Simulation summary

Formula; Symmetry; System; Functional; Remark; Result
Fe-Co-Pd compound FeCoPd; I4mm, No. 107; -; PET-OMat-S (machine-learned potential); doubtful: it relaxed to a cell whose proportions differ from the given one's by over 8%; formation energy 0.01 eV per atom
barium hafnium titanium oxide (Ba₃HfTi₂O₉); Pmm2, No. 25; Sr_Ba (site 1 of 2), 1 in 6; r2SCAN+rVV10; -; substitution energy 0.05 eV
NbHf2VO8; C222; -; MACE-MPA-0 (machine-learned potential); -; bulk modulus 147 GPa
ordered Mg₀.₅Hg₀.₅Se₀.₅Te₀.₅; R3m, No. 160; -; HSE06@PBE; -; calculated smallest direct gap 0.954 eV